CsLaSi2Te2O12 (space group P-3) was studied in GGA-PBEsol, where its elastic shear modulus equals 39 GPa and its Young modulus equals 101 GPa.
rhombohedral YLaSeS (space group R3m) was studied in GGA-PBEsol, where its elastic shear modulus equals 45 GPa and its Young modulus equals 116 GPa.
IrAg53Au6Zn20 (space group R3m) was studied in r²SCAN, where its elastic shear modulus equals 27 GPa and its Young modulus equals 75 GPa.
tetragonal AlNi4Fe3 (space group I4/mmm) was studied in r²SCAN, where its elastic shear modulus equals 81 GPa and its Young modulus equals 212 GPa.